KNb₈O₁₄ [Pbam, #55] by DFT (r2SCAN) → volume magnetization μ_0M 0.041 T, spin polarization P at the Fermi energy -68 %